Computed values

LAK run on Mg2Ga (#190), after r2SCAN structural relaxation finished: ⟨v_F⟩ = 7.36 ×10⁵ m/s
r²SCAN-D4//ωB97X-D3(BJ) run on gaseous Ir(Me-amd)(C2H4)2, name: (N,N'-dimethylacetamidinato)bis(ethylene)iridium (remark: not checked against measurements) finished: vertical ionisation energy (VIE) = 6.75 eV, adiabatic IP = 6.43 eV, EA_ad = 0.02 eV, anion vertical electron detachment energy (VEDE) = 1.84 eV
ωB97X-D3(BJ) run on intermediate in the gas-phase ligand metathesis NbBr5 + AlH3 → NbHBr4 + AlH2Br, 2S+1 = 1, both reactant-side and product-side bonds present finished: length of the Nb–Br bond that is cleaved in the reaction = 2.73 Å, Mayer bond order (MBO) of the Nb–Br bond cleaved during the reaction = 0.59, length of the Al–H bond that is cleaved in the reaction = 1.72 Å, Mayer bond order (MBO) of the Al–H bond cleaved during the reaction = 0.37, d(Nb–H) for the bond formed by the reaction = 1.85 Å, Mayer bond index of the Nb-H bond that the reaction creates = 0.54
RPBE//rev-vdW-DF2 run on SiCl2 adsorbate on the Co/Si-terminated CoSi2(110) facet (remark: the same calculation in rev-vdW-DF2 missed its lab check on binding energies) finished: Gibbs free energy change on adsorption (harmonic) at 200 °C and 10 Pa = -0.22 eV, Gibbs free energy change on adsorption (harmonic) at 300 °C and 10 Pa = 0.04 eV, Gibbs free energy change on adsorption (harmonic) at 400 °C and 10 Pa = 0.29 eV
B3LYP-D4/C-PCM run on TS1 of Si-N scission by HF(aq) (silicon nitride modeled as the cluster SiF3-NHSi(OH)3), 3 further explicit waters, etchant at 1 mol/L, associative path; at this point: Si-F forms and H transfer finished: Si-N bond distance (bond to the leaving group) = 1.683 Å, absolute value of the imaginary frequency = 191 cm^-1, silicon–fluorine separation along the forming bond = 2.380 Å, entering group–reaction centre–leaving group angle = 80 °
r²SCAN+rVV10 run on 6-atom Ta nucleus on a Cu(100) substrate, adsorption only, no surface reaction (remark: this method missed its lab check; a larger cell may hold a lower, longer shape; rests on an intact structure that is metastable against reacting with the surface) finished: energy of the heaped or upright form less the flat-lying form = 0.11 eV
DFT-r2SCAN run on amorphous In-Ga-Zn oxide (In:Ga:Zn = 2:1:2), Zn atom (with a share of the trapped electrons; neighbours O at 2.02, 2.07 and 2.08 Å; nearest metal Zn at 2.51 Å; 1.6 Å from the defect) at an O vacancy (charge 0; the missing O was bonded to 2 In and 2 Zn; nearest metals Zn at 1.6 Å, Zn at 1.7 Å, In at 1.9 Å, In at 2.6 Å and Ga at 3.4 Å) (remark: a learned potential made the glass) finished: increase in s-electron count within the atomic sphere relative to the same atom without the defect = 0.06
B2GP-PLYP-D3(BJ)//ωB97X-D3(BJ) run on gaseous H2Se, name: hydrogen selenide (remark: not checked against measurements) finished: adiabatic IP = 9.71 eV
HISS run on monoclinic HfO2 (P21/c), La on Hf's site, net spin 1 μB at charge 0 and 0 μB at charge -1 (remark: this method missed its lab check) finished: acceptor ionization energy (-/0) = 1.18 eV, acceptor level (-/0) below E_c = 5.39 eV
rev-vdW-DF2//r²SCAN+rVV10 run on GaN(0001), with three Cl for every four top Ga atoms, etch step *GaCl2 + *N + HF(g) + H2O(g) → *GaCl2-F + *N-H + H2O(g) (HF splitting its H-F bond over GaCl2 and N, with H2O as the proton's relay), 1.05 nm² surface cell (remark: not checked against measurements; a higher saddle may lie on the way; other bonds change too; the polar slab has an unscreened field; the saddle covers only a later part of the step) finished: activation energy E_a, referenced to the adsorbed state = 2.38 eV, saddle-point energy relative to the separated reactants = 1.13 eV
B2GP-PLYP-D3(BJ)//ωB97X-D3(BJ) run on reaction RuI(CO)3(g) → RuI(CO)2(g) + CO(g) (remark: not checked against measurements) finished: bond strength (BDE, 0 K) = 1.40 eV
r²SCAN-D4/SMD//B3LYP-D4 run on H3O⁺-assisted hydrolysis of Si(OSiH3)(CH3)2–OSiH3 (a cluster mimicking low-k organosilica) at the Si–O bond in water, microsolvated by 3 extra waters, 1 mol/L etchant, associative route (remark: this method missed its lab check; probably too high, as the hydronium must stay beside the bond) finished: complexation free energy at 25 °C (reactant complex minus separated reactants) = 30.6 kJ/mol, ΔG‡(TS1) vs. separated reactants (Si–O formation + H transfer, 25 °C) = 90.4 kJ/mol, ΔG_IM relative to the sum of the isolated reactants (adduct intermediate, T = 25 °C) = 86.7 kJ/mol, product-complex free energy at 25 °C, referenced to the free reactants = 47.9 kJ/mol
r²SCAN+rVV10//rev-vdW-DF2 run on Rh(CH3C(O)CHC(CH2)O)(acac) adsorbed on Rh(111), acac: acetylacetonate (remark: the same calculation in rev-vdW-DF2 missed its lab check; the slab's lower magnetic state isn't used) finished: formation energy ΔE_f with respect to solid rhodium and gaseous CH4, H2O and H2 = 9.51 eV
r²SCAN+rVV10 run on Si(100)-(2×1), with one F on each dimer atom, etch step F(g) → F (on its neighbour Si), with the surface's Si-Si parted (the first reaction of F• near the Si-Si back bond of (*Si)2SiF2; once the site has reacted with 1 F2), 1.18 nm² cell finished: zero-point energy correction to the reaction energy, from separated reactants to product = 0.05 eV
transition-state theory on rev-vdW-DF2//r²SCAN+rVV10 run on amorphous Al2O3 with 7.2 OH/nm², reaction C3H9OSi* + H2 → C3H10OSi + H* at a full inhibitor layer of (diethylamino)trimethylsilane (bound by SiMe3(NEt2) + H* → SiC3H9* + C4H11N; 2.7 per nm²), 1.11 nm² slab cell, gas phase at 10 Pa (remark: r2SCAN+rVV10 missed its lab check on layers' densities and losses; one patch of a glass that a learned potential made; the slab has a lower form) finished: activation energy of the reaction from the adsorbed state, from the local Arrhenius slope at 250 °C = 1.67 eV, common logarithm of the forward reaction rate coefficient (per second, from the adsorbed state) at 250 °C = -5.9, log10 of the reverse rate constant in s⁻¹ at 250 °C = 7.9, E_A (Arrhenius) for volatile product desorption at 250 °C = 0.97 eV, 250 °C desorption rate constant of the gaseous product, as log10(k/s⁻¹) = 9.0, decadic logarithm of the reaction probability per incident molecule at 250 °C = -19.1
HISS run on Si dangling bond (back-bonded to two Ge and one O) near the HfO2/SiO2/Si0.75Ge0.25(001) interface with Si0.75Ge0.25 strained to Si, 0.4 Å into the Si0.75Ge0.25 from interface 4, the lower (001) face of Si0.75Ge0.25 against SiO2, total charge 0, reaction: Si-H + H′2 → Si-H′ + HH′ (remark: one path at one site in one model; the same calculation in HSE06 missed its lab check) finished: ΔE_TS relative to a lone neutral passivated DB and H2 gas = 2.36 eV, final-state energy E_FS measured from the neutral passivated site and gas-phase H2 at infinite separation = -0.14 eV
rev-vdW-DF2 run on cyclo[CCHCHCHCHCH] adsorbed on Al-terminated RuAl(100) precovered with 7.4 Al per nm², surface cell area 1.07 nm² finished: net Bader charge of the adsorbate = -0.85 e, adsorption-induced work function shift Δφ = 0.03 eV, ω_max of the adsorbate (harmonic) = 3089 cm^-1
DFT-PBEsol run on Al3Zr (#139), chemical (antisite) disorder, D0₂₃-type, degree of long-range order 0.90 on a scale from 0 (random) to 1 (ordered) finished: root-mean-square displacement of atoms from their ideal lattice positions = 0.06 Å, largest principal strain against the perfect crystal at equal volume (in any cell, uncertain by up to 2 points) = 1.1 %
r²SCAN+rVV10//rev-vdW-DF2 run on Ti(N(CH3)2)Cp(NH) adsorbed on N/Ti-terminated TiN(100) (remark: the same calculation in rev-vdW-DF2 missed its lab check) finished: formation energy ΔE_f with respect to solid titanium and gaseous CH4, NH3 and H2 = 4.03 eV
r²SCAN-D4//ωB97X-D3(BJ) run on precursor complex in the gas-phase ligand metathesis of IrH(CO)4 with AlCl3 giving IrCl(CO)4 and AlHCl2, spin-zero state (remark: not checked against measurements) finished: 298 K enthalpy referenced to the isolated reactants = -54.2 kJ/mol
HSE06-D3(BJ)//r²SCAN+rVV10 run on amorphous SiO2 with 4.1 OH/nm², reaction [CH3O3S]* + HfCl4 → Cl* + [CH3O3S]HfCl3 at a full inhibitor layer of methanesulfonic acid (bound by MeSO3H + OH* → CH3SO3* + H2O; 3.4 per nm²), less one molecule per cell,, 1.45 nm² supercell (remark: not checked against measurements; one patch of a glass that a learned potential made; the separated products may be too high; the slab has a lower form) finished: reaction energy to the fully separated products, referenced to the separated reactants = 0.32 eV
r²SCAN+rVV10 run on one Bi atom on free-standing monolayer 1H-MoSe2 with a vacancy of one Mo and three of its Se neighbours (cut from the upper face) (remark: not checked against measurements; leaving the opening costs more) finished: through-layer migration barrier for an atom landing on the upper face, relative to its landing site = 1.35 eV, bottom-to-top penetration barrier (E_b) from the as-landed adsorbed state = 1.28 eV
r²SCAN+rVV10 run on t-Hf0.5Zr0.5O2 (space group P42/nmc) co-doped with 12.5% Y and 6.25% Ge on cation sites plus 3.12% compensating V_O per O site, zero stress, one Hf13Zr13Y4Ge2O62 special quasirandom structure (SQS) (remark: the tetragonal cell is distorted, and is tetragonal only on average) finished: density ρ = 7.747 g/cm³, effective polar phonon wavenumber = 236 cm^-1
LC-ωPBE-D3(BJ)/SMD//B3LYP-D4 with no outer waters and a literature proton hydration energy run on reaction [Pt(OH)2(H2O)2](aq) ⇌ [Pt(OH)3(H2O)]⁻(aq) + H⁺(aq) (remark: the same calculation in ωB97M-V/SMD missed its lab check; the method's mean absolute error on like measurements is 4.1 log units) finished: pK_a at 25 °C = 10.3